DFT results

Q: What does LDA give for substitutional Fe on the vanadium site in rhombohedral Ti2V2C3N (R-3m) (1 in 8)?
A: The density of electronic states g(E) within roughly 0.4 eV on either side of the Fermi level is 0.416 states/eV per atom.

Task: estimate the LDA result for substitutional Hf on the Ti site in orthorhombic TiClI2 (Ama2) (1 in 8).
Answer: density of electronic states g(E) within roughly 0.4 eV on either side of the Fermi level 0.944 states/eV per atom, near-E_F spin polarization 35.41 %, total spin magnetic moment of the cell 2.819 μB and largest local magnetic moment (spin contribution) 0.458 μB

Task: estimate the r2SCAN result for Ca2Ag3AlSn4 (C222).
Answer: density of electronic states g(E) within roughly 0.4 eV on either side of the Fermi level 0.208 states/eV per atom

Q: What does HSE06 give for substitutional Cd on the Al site (14-fold site) in monoclinic LaCu4Al8 (C2/m) (1 in 16)?
A: The density of electronic states g(E) within roughly 0.4 eV on either side of the Fermi level is 0.212 states/eV per atom.